Calculated properties

HfZrFe2Ru2Si2 [P-4m2], (111) surface, no spin / DFT (r2SCAN) / surface energy 2.64 J/m²